Q: What does GGA-PBEsol give for Co diffusion along the coincidence interface of Cu(111) with Al-terminated wurtzite AlN(0001) (13:9 coincidence cell, rotation angle 13.9°, AlN strained by -2.2% and -2.2%) (remark: the same calculation in r2SCAN missed its lab check; an idealized interface)?
A: The energy of the substitutional Co above the most stable state of Co there is 0.00 eV, the energy of the pair of substitutional Co and a vacancy on Cu sites above the most stable state of Co there is 1.14 eV and the energy of the Co interstitial or interstitialcy above the most stable state of Co there is 2.02 eV.

Q: What does GGA-PBEsol give for Co diffusion along the coincidence interface of Cu(111) with Ta-terminated trigonal Ta2N(0001) (13:9 coincidence cell, rotation angle 13.9°, Ta₂N strained by -1.2% and -1.2%) (remark: the same calculation in r2SCAN missed its lab check; an idealized interface)?
A: The energy of the substitutional Co above the most stable state of Co there is 0.00 eV and the energy of the pair of substitutional Co and a vacancy on Cu sites above the most stable state of Co there is 0.32 eV.

Task: estimate the RPBE result for Co diffusion along the coincidence interface of Rh(111) with β-Si3N4(0001) (matched at 25:3 surface cells, rotated by 30°, Si3N4 strained by 2% and 2%) (remark: the same calculation in r2SCAN missed its lab check; an idealized interface).
Answer: energy of the substitutional Co above the most stable state of Co there 0.00 eV, energy of the pair of substitutional Co and a vacancy on Rh sites above the most stable state of Co there 0.71 eV and energy of the Co interstitial or interstitialcy above the most stable state of Co there 0.88 eV